DFT results

SCAN+rVV10 gives CaH2 in P42/mnm an energy relative to the Pnma structure of 136.6 meV/atom.

r²SCAN+rVV10 gives TiPtSi in P6₃mc, hexagonal (remark: doubtful: it includes the strain energy of another functional's geometry) an energy relative to the Pnma structure of 78.57 meV/atom.

WC predicts that YScO3 in P63/mmc (remark: doubtful: it includes the strain energy of another functional's geometry) has an energy relative to the Pnma structure of 22.72 meV/atom.

rigid-ion Morse (force field) predicts that fluorite-type SnO₂ in Fm-3m, cubic has an energy relative to the Pnma structure of 57.48 meV/atom.

r²SCAN gives AgTlTe in P-6m2 an energy relative to the Pnma structure of 26.61 meV/atom.

HSE06 gives HfSi in Fm-3m, cubic (remark: doubtful: it includes the strain energy of another functional's geometry) an energy relative to the Pnma structure of 274.6 meV/atom.

rSCAN predicts that HfPtSi in P-62m, hexagonal (remark: doubtful: it includes the strain energy of another functional's geometry) has an energy relative to the Pnma structure of 57.49 meV/atom.

GGA-PBEsol predicts that anatase-type ZrO₂ has an energy relative to the Pnma structure of -15.36 meV/atom.

rSCAN predicts that WP in P6₃/mmc, hexagonal (started as NiAs type) (remark: doubtful: it includes the strain energy of another functional's geometry) has an energy relative to the Pnma structure of 38.71 meV/atom.